amorphous InGaZnO4 cooled from the melt at 270 K/ps, O atom (bonded to 2 In and 1 Ga; 2.49 Å from the defect) at an O vacancy (charge +2; the missing O was bonded to 2 In and 2 Zn; nearest metals In at 2.2 Å, In at 2.4 Å, Zn at 2.7 Å, Zn at 2.9 Å and Zn at 3.1 Å) / LAK on r2SCAN geometries (remark: such values missed their lab check; a learned potential made the glass) / nuclear quadrupole coupling constant C_Q of ¹⁷O: 4.07 MHz